Formula; Symmetry; System; Method; Result
mercury(II) cyanamide (HgCN₂); P2₁/c; -1.5% biaxial strain in the (010) plane; r2SCAN+rVV10; lowest q = 0 optical phonon frequency ν_opt (minus sign if imaginary) 30.66 1/cm
Cu2InGaTe4; I-4; -; r2SCAN+D3(BJ); lowest q = 0 optical phonon frequency ν_opt (minus sign if imaginary) 37.02 1/cm
Sr2BaPbS4; P2/m; -; PET-OMAD-S (machine-learned potential); lowest q = 0 optical phonon frequency ν_opt (minus sign if imaginary) 37.15 1/cm
GeBiTe₂Se; C2; +1% biaxial strain in the (001) plane, other dimensions held; rVV10; lowest q = 0 optical phonon frequency ν_opt (minus sign if imaginary) 20.31 1/cm
FrCs₃Br₄; Cmmm; -1.5% biaxial strain in the (010) plane; r²SCAN; "lowest q = 0 optical phonon frequency ν_opt (minus sign if imaginary) 21.29 1/cm; one-third of the trace of the high-frequency dielectric tensor 2.502; n_∞ (orientational average) 1.582"
2-manganese tetraphosphide; P1̄; -2% biaxial strain in the (010) plane; r²SCAN; lowest q = 0 optical phonon frequency ν_opt (minus sign if imaginary) 172.4 1/cm
MgZr₃; I4/mmm; -; EAM (force field); lowest q = 0 optical phonon frequency ν_opt (minus sign if imaginary) 132.4 1/cm
CrB-type vanadium monoboride; -; -1.6% uniaxial strain along [010]; PET-OMAD-S (machine-learned potential); lowest q = 0 optical phonon frequency ν_opt (minus sign if imaginary) 285.1 1/cm